Calculated properties

Calculations on an Al substitutional on Ge in Cu2CdGeSe2S2 (Fmm2) (at the allowed chemical potentials that minimize its formation energy) with r2SCAN with HSE06 band edges yield an E_form at the VBM (q = 0) of 1.13 eV and an E_form at the VBM (q = -1) of 1.18 eV. With r2SCAN with HSE06 band edges, we obtain for Li on Ca's site in Ca2Mg(PO4)2·2H2O (P-1) (in the growth that favours it most) (remark: further charges may be stable) an E_form at the VBM (q = 0) of 1.41 eV and an E_form at the VBM (q = -1) of 3.23 eV. With r2SCAN+rVV10 with HSE06 band edges, we obtain for an O substitutional on S in PtS2 (R-3m) (at the allowed chemical potentials that minimize its formation energy) an E_form at the VBM (q = 0) of 1.36 eV and an E_form at the VBM (q = -1) of 3.51 eV. Calculations on Pb on Bi's site in AgBi2InS5 (Cmc21) (site 4a at 0 0.35 0.28, in the growth that favours it most) with r2SCAN with HSE06 band edges (remark: further charges may be stable) yield an E_form at the VBM (q = +1) of 0.65 eV and an E_form at the VBM (q = -1) of 0.69 eV. Calculations on a Fe substitutional on Zn in stannite CuZn2GaS4 (at the allowed chemical potentials that minimize its formation energy) with r2SCAN with HSE06 band edges (remark: further charges may be stable) yield an E_form at the VBM (q = +1) of -0.60 eV, an E_form at the VBM (q = 0) of 0.12 eV and an E_form at the VBM (q = -1) of 2.30 eV. With r2SCAN with HSE06 band edges, we obtain for a Sr substitutional on Ag in ordered AgTe0.5S1.5 (Cc) (4a site, fractional coordinates 0.0, 0.28, 0.46, growth limit where the defect forms most readily) an E_form at the VBM (q = +1) of -0.32 eV, an E_form at the VBM (q = 0) of 1.29 eV and an E_form at the VBM (q = -1) of 2.67 eV. With r2SCAN+rVV10 with HSE06 band edges, we obtain for a Br substitutional on Te in SiAsTe3 (R-3) (at the allowed chemical potentials that minimize its formation energy) (remark: further charges may be stable) an E_form at the VBM (q = +1) of 0.28 eV, an E_form at the VBM (q = -1) of 1.70 eV and an E_form at the VBM (q = -3) of 2.38 eV. Calculations on Ca on the Ga site in CaGa2Se4 (Fddd) (lattice site 32h, frac. coords 0.08 0.3 0.25, in the growth limit where the defect forms most readily) with r2SCAN with HSE06 band edges (remark: further charges may be stable) yield an E_form at the VBM (q = 0) of 2.04 eV and an E_form at the VBM (q = -1) of 2.76 eV.